compound, symmetry, functional, result
NiAs-type SnCu, -, DFT (r2SCAN), average net Bader charge per Cu atom -0.28 e; average net Bader charge per Sn atom 0.28 e
tetragonal In5PtCo4, P4/mmm, DFT (r2SCAN), average net Bader charge per Co atom -0.27 e; average net Bader charge per Pt atom -0.93 e; average net Bader charge per In atom 0.40 e